formula  symmetry  case  method  remark  result
CaYSc2Se4  P2/m, no. 10  Y_i (q = 0) center, 32-atom host supercell, chemical potentials taken from the elemental phases  HSE  doubtful: it includes the strain energy of another functional's geometry  ΔE_f 4.10 eV
Ag2AlBSe4(100) surface  I-4, no. 82  8.6 Å thin film  GGA-PBEsol  -  surface energy σ 0.62 J/m2